## rhombohedral Gd-Rh-Al compound Gd2Rh3Al (R-3m), at 2.5 GPa
rVV10+U results
mean density of states in a window of roughly ±0.2 eV centred on EF: 0.464 states/eV per atom
spin polarization near the Fermi level: 12.76 %
max. atomic spin moment ms: 7.135 Bohr magnetons

## monoclinic Nb-W compound Nb3W2 (C2/m)
DFT (r2SCAN) results
mean density of states in a window of roughly ±0.2 eV centred on EF: 0.774 states/eV per atom
isotropic shear modulus μ (Hill approximation): 48.72 GPa
aggregate Young's modulus Y (VRH): 136.3 GPa
ν_VRH: 0.399
polycrystalline longitudinal sound velocity: 4.796 km/s
isotropic aggregate VS: 1.964 km/s

## cubic Rh-Li compound Rh7Li (Fm-3m)
MS-PBEl results
mean density of states in a window of roughly ±0.2 eV centred on EF: 1.070 states/eV per atom

## monoclinic scandium sulfide (Sc3S4) (C2/m), (010)-plane biaxial strain: -2.25%
DFT (r2SCAN) results
mean density of states in a window of roughly ±0.2 eV centred on EF: 0.286 states/eV per atom
strain energy per atom: 10.88 meV per atom
avg. in-plane stress (+ = tension): -3.813 GPa

## rhombohedral C2N2Ti3W (R-3m)
BLYP results
mean density of states in a window of roughly ±0.2 eV centred on EF: 0.413 states/eV per atom

## cubic Ca-Cd compound CaCd (Fd-3m)
rVV10 results
mean density of states in a window of roughly ±0.2 eV centred on EF: 0.202 states/eV per atom
mean magnitude of the group velocity on the Fermi surface: 5.055 10⁵ m/s

## monoclinic Sc-Au-Zn compound Sc2Au2Zn3 (C2/m), (100)-plane biaxial strain: -2.4%
GAM results
mean density of states in a window of roughly ±0.2 eV centred on EF: 0.614 states/eV per atom

## Ni3Sn (P63/mmc), at 8 GPa
LAK results
mean density of states in a window of roughly ±0.2 eV centred on EF: 0.543 states/eV per atom

## KBiN2 (Fd-3m)
DFT (LDA) results
mean density of states in a window of roughly ±0.2 eV centred on EF: 0.910 states/eV per atom

## tetragonal Mo-Ag compound Mo4Ag (I4/m)
BEEF-vdW results
mean density of states in a window of roughly ±0.2 eV centred on EF: 1.015 states/eV per atom

## monoclinic BiP2SbTe6 (Cm), -4.5% (100) biaxial strain, out-of-plane dimension fixed
rev-vdW-DF2 results
mean density of states in a window of roughly ±0.2 eV centred on EF: 0.106 states/eV per atom
strain energy per atom: 37.85 meV per atom
avg. in-plane stress (+ = tension): -4.885 GPa

## rhombohedral CGe2Si (R-3m), at 2 GPa
DFT (LDA) results
mean density of states in a window of roughly ±0.2 eV centred on EF: 0.204 states/eV per atom

## 1T-PdSe2 (P-3m1), -2.4% uniaxial strain along [0001]
hybrid DFT (HSE06) results
mean density of states in a window of roughly ±0.2 eV centred on EF: 0.294 states/eV per atom
mean magnitude of the group velocity on the Fermi surface: 5.292 10⁵ m/s

## rhombohedral barium molybdenum fluoride (BaMoF6) (R-3)
DFT (PBEsol) results
remark: doubtful: the average over energy may be far from the value at the Fermi level itself, and can even change the other way
mean density of states in a window of roughly ±0.2 eV centred on EF: 0.982 states/eV per atom

## tetragonal strontium iridium silicide (SrIr2Si2) (I4/mmm), ε_[100] = -1.5%, uniaxial
hybrid DFT (HSE06) results
mean density of states in a window of roughly ±0.2 eV centred on EF: 0.202 states/eV per atom

## hexagonal Pd-Zn-Al compound PdZn2Al (P6_3/mmc)
hybrid DFT (HSE06) results
mean density of states in a window of roughly ±0.2 eV centred on EF: 0.192 states/eV per atom

## HfRu3C (Pm-3m), +1.6% biaxial strain in the (110) plane
BLYP results
mean density of states in a window of roughly ±0.2 eV centred on EF: 0.317 states/eV per atom

## orthorhombic Y-Ni-Pd-Sn compound Y2NiPdSn (Imm2)
DFT (r2SCAN) results
mean density of states in a window of roughly ±0.2 eV centred on EF: 0.545 states/eV per atom

## Heusler-type trimanganese silicide, ε_[111] = -1%, uniaxial
r2SCAN+SOC results
mean density of states in a window of roughly ±0.2 eV centred on EF: 0.456 states/eV per atom
max. atomic spin moment ms: 1.716 Bohr magnetons
maximum absolute site-resolved orbital moment m_orb: 0.016 Bohr magnetons
experiment: unstrained Mn3Si (Heusler type, Fm-3m): ordered moment 0.2 μB (for Mn, Mn II site, approximate)

## Au2Pb3 (P63/mmc), +0.5% biaxial strain in the (0001) plane
DFT (PBEsol) results
mean density of states in a window of roughly ±0.2 eV centred on EF: 0.502 states/eV per atom
strain energy per atom: 0.074 meV per atom
avg. in-plane stress (+ = tension): 0.113 GPa

## KSc2Br6 (P-31m)
DFT (LDA) results
mean density of states in a window of roughly ±0.2 eV centred on EF: 1.118 states/eV per atom

## monoclinic Au-Cu-Al compound Au6CuAl2 (C2/m), (001)-plane biaxial strain: +3.6%
hybrid DFT (HSE06) results
mean density of states in a window of roughly ±0.2 eV centred on EF: 0.246 states/eV per atom

## tetragonal La2N2Ni2SiSn (P4mm)
r2SCAN-L results
mean density of states in a window of roughly ±0.2 eV centred on EF: 0.474 states/eV per atom

## tetragonal Fe-Cu-In-Ga compound Fe2Cu4InGa (P4/mmm), with the lattice vectors of Fe2Rh4InGa
MGGAC results
mean density of states in a window of roughly ±0.2 eV centred on EF: 0.663 states/eV per atom
spin polarization near the Fermi level: -61.91 %
max. atomic spin moment ms: 3.146 Bohr magnetons